Calculated properties

r²SCAN run on orthorhombic SnGe8Si3 (Pmm2) finished: softest optical mode frequency at q = 0 (negative if unstable) = 52.24 cm⁻¹